Computed values

Crystal  Symmetry  System  Method  Remark  Result
bilayer of GaSe-type GaInS2 (S-In-Ga-S from the bottom) on HfSe2 with its upper layer shifted 5/6 of the cell's long diagonal from AbC CbbC stacking  -  stacking letters from the bottom up, uppercase anions and lowercase cations, common strained lattice, AbC AccA at a shift of 1/3  r2SCAN+rVV10  not checked against measurements  energy relative to AbC AccA stacking 48.73 meV per unit cell; interlayer spacing d (between the facing atomic planes) 3.472 Å; electrostatic potential of the top vacuum region relative to the bottom one 401.9 mV
amorphous 4:1:1 indium-gallium-zinc oxide  -  H atom (neighbours In at 1.80 Å (which has 5 O), In at 2.18 Å (4 O); nearest O at 2.54 and 2.55 Å) at an O vacancy with one H 4.0 Å away (charge -1; as H on metal; the missing O was bonded to 4 In; the metals nearest to the vacant site are In at 1.7 Å, In at 1.9 Å, In at 2.0 Å, Zn at 3.7 Å and Ga at 3.8 Å)  r2SCAN  such values missed their lab check, which had only other elements; a learned potential made the glass; metals trap two of the electrons, and in HSE06 such forms are almost never as stable as charge +1  ²H NMR quadrupolar coupling parameter C_Q 0.059 MHz; quadrupole asymmetry parameter η 0.20
rhenium (Re)  P6_3/mmc, no. 194  substitutional Pd atom (Pd_Re)  PBEsol on r2SCAN geometries  not checked against measurements  Pd defect formation energy (reference: elemental bulk Pd) 0.01 eV
amorphous Ga-Zn oxide (Ga:Zn = 5:1)  -  O atom (bonded to 2 Ga and 1 Zn at 1.83 to 1.91 Å), defect-free, quenched sample 3  r2SCAN with semicore states  such values missed their lab check; a learned potential made the glass  ¹⁷O C_Q 4.53 MHz